Simulation summary

When a surface Ga atom (bonded to 3 N, and to Cl of the adsorbate; 0.2 Å below the adsorbate-free surface's top heavy atom) beside reacted SiMe3Cl (split into C2H6ClSi (on Ga and N) and CH3 (on Ga)) on bare (10-10) face of GaN (at a coverage of 1.01/nm²) is calculated with r2SCAN+rVV10 (remark: other products may be lower), the smallest bond length d(Ga–N) is 1.81 Å, the maximum Ga–N bond length is 1.92 Å and the surface–adsorbate Ga–Cl bond length is 2.41 Å.